| formula | case | theory | remark | log10 of the prefactor of the reaction from the adsorbed state in s⁻¹ (250 °C) | log10 of the rate constant of the reaction from the adsorbed state in s⁻¹ (250 °C) |
|---|---|---|---|---|---|
| amorphous Al2O3 with 7.2 OH/nm² | reaction Mo(CO)6 → Mo(CO)5* + CO at a full inhibitor layer of acetylacetone (enol) (bound by Hacac + OH* → C5H7O2* + H2O; 3.6 per nm²), at a gas pressure of 10 Pa, in a 1.11 nm² simulation cell | transition-state theory on r2SCAN+rVV10 | not checked against measurements; a surface atom is drawn up, over an unknown barrier; an unconfirmed saddle; one patch of a glass that a learned potential made; the slab has a lower form; with estimated vibrations | 12.9 | -6.5 |
| amorphous SiO2 with 4.1 OH/nm² | reaction O-[C4H12NSi]* + Hf(MeCp)2Me(OMe) → O-Hf(MeCp)2(OMe)* + [C4H12NSi]Me (Hf(MeCp)2Me(OMe) = methoxo(methyl)bis(methylcyclopentadienyl)hafnium) at a full inhibitor layer of bis(dimethylamino)dimethylsilane (bound by SiMe2(NMe2)2 + H* → SiC4H12N* + C2H7N; 2.1 per nm²), at a gas pressure of 10 Pa, in a 1.45 nm² simulation cell | transition-state theory on r2SCAN+rVV10 | not checked against measurements; a higher saddle may lie on the way; an unconfirmed saddle; one patch of a glass that a learned potential made; the slab has a lower form; with estimated vibrations | 12.8 | -14.5 |
| bare NiSi(010) slab cut from the Pnma cell with b as its shortest edge | reaction [C5H14NSi]* + HfCl4 → Cl* + [C5H14NSi]HfCl3* at a full inhibitor layer of (dimethylamino)trimethylsilane (bound by SiMe3(NMe2) → SiC5H14N* + ½ H2; 0.9 per nm²), at a gas pressure of 10 Pa, in a 1.13 nm² simulation cell | transition-state theory on r2SCAN+rVV10 | not checked against measurements; the slab has a lower form; with estimated vibrations | 13.1 | -11.8 |
| amorphous InGaZnO4 with 6.9 OH per nm² | reaction [C4H9S]* + Hf(NMe2)4 → NMe2* + [C4H9S]Hf(NMe2)3 (Hf(NMe2)4 = tetrakis(dimethylamido)hafnium) at a full inhibitor layer of butanethiol (bound by BuSH + OH* → C4H9S* + H2O; 5.2 per nm²), less one molecule per cell,, 1.16 nm² cell, gas at 10 Pa | transition-state theory on r2SCAN+rVV10 | not checked against measurements; from a constrained structure, not a true saddle; one patch of a glass that a learned potential made; the slab has a lower form; with estimated vibrations | 9.9 | -4.8 |
| amorphous HfO2 with 6.7 OH per nm² | reaction WF6 → WF5* + F*, 1.19 nm² cell, gas at 10 Pa | transition-state theory on r2SCAN+rVV10 | this method missed its lab check on sticking probabilities; a higher saddle may lie on the way; includes a rearrangement of the surface; one patch of a glass that a learned potential made; other bonds change too | 12.6 | 5.6 |
| amorphous MoO3 with 4.1 OH per nm² (a model of molybdenum's native oxide) | reaction MoO2Cl2 → MoO2Cl* + Cl*, 1.46 nm² cell, gas at 10 Pa | transition-state theory on r2SCAN+rVV10 | this method missed its lab check on sticking probabilities; a lower path may exist; from a constrained structure, not a true saddle; one patch of a glass that a learned potential made; with estimated vibrations | 13.2 | 8.6 |
| clean ruthenium (0001) surface | reaction Ru(chd)(CO)3 → C9H7O3Ru* + H* (by C-H scission; Ru(chd)(CO)3 = tricarbonyl(1,3-cyclohexadiene)ruthenium) at a full inhibitor layer of butanethiol (bound by BuSH → C4H9S* + ½ H2; 5.7 per nm²), at a gas pressure of 10 Pa, in a 1.57 nm² simulation cell | transition-state theory on r2SCAN+rVV10 | not checked against measurements; from a constrained structure, not a true saddle; with estimated vibrations | 10.2 | -43.0 |
| clean tungsten (110) surface | reaction Mo(NtBu)2(NMe2)2 → Mo(NtBu)2(NMe2)* + NMe2* (Mo(NtBu)2(NMe2)2 = bis(tert-butylimido)bis(dimethylamido)molybdenum) at a full inhibitor layer of butylphosphonic acid (bound by BuPO3H2 → PC4H10O3* + ½ H2; 5.4 per nm²), at a gas pressure of 10 Pa, in a 1.48 nm² simulation cell | transition-state theory on r2SCAN+rVV10 | not checked against measurements; a surface atom is drawn up, over an unknown barrier; from a constrained structure, not a true saddle; its electronic state is in doubt; with estimated vibrations | 9.3 | -100.9 |
| amorphous Ta2O5 with 4.7 OH/nm² | reaction [C4H9S]* + HfCl4 → Cl* + [C4H9S]HfCl3* at a full inhibitor layer of butanethiol (bound by BuSH + OH* → C4H9S* + H2O; 3.1 per nm²), less one molecule per cell,, at a gas pressure of 10 Pa, in a 1.27 nm² simulation cell | transition-state theory on r2SCAN+rVV10 | not checked against measurements; an unconfirmed saddle; one patch of a glass that a learned potential made; the slab has a lower form; with estimated vibrations | 13.1 | 4.8 |
| bare TiN(100) | reaction [C5H4N]* + Ru(chd)(CO)3 → [C5H4N]Ru(chd)(CO)2* + CO (Ru(chd)(CO)3 = tricarbonyl(1,3-cyclohexadiene)ruthenium) at a full inhibitor layer of pyridine (bound by pyridine → C5H4N* + ½ H2; 4.5 per nm²), less one molecule per cell,, 1.78 nm² cell, gas at 10 Pa | transition-state theory on r2SCAN+rVV10 | not checked against measurements; a spectator ligand has slipped on or left its metal; from a constrained structure, not a true saddle; other bonds change too; with estimated vibrations | 11.3 | -12.5 |
| clean molybdenum (110) surface | reaction Mo(CO)6 → Mo(CO)6* (between the inhibitors) at a full inhibitor layer of trimethylamine (bound by NMe3 → C3H8N* + ½ H2; 3.3 per nm²), at a gas pressure of 10 Pa, in a 1.54 nm² simulation cell | transition-state theory on r2SCAN+rVV10 | not checked against measurements; from a constrained structure, not a true saddle; the top may be a constrained point on the way into the layer; with estimated vibrations | 10.8 | 12.2 |
| clean copper (111) surface | reaction [C4H9S]* + Zr(NMe2)4 → NMe2* + [C4H9S]Zr(NMe2)3* (Zr(NMe2)4 = tetrakis(dimethylamido)zirconium) at a full inhibitor layer of butanethiol (bound by BuSH → C4H9S* + ½ H2; 6.1 per nm²), at a gas pressure of 10 Pa, in a 1.48 nm² simulation cell | transition-state theory on r2SCAN+rVV10 | not checked against measurements; a higher saddle may lie on the way; a surface atom is drawn up, over an unknown barrier; an inhibitor lifts off the surface, over an unknown barrier; from a constrained structure, not a true saddle; with estimated vibrations | 10.7 | -18.1 |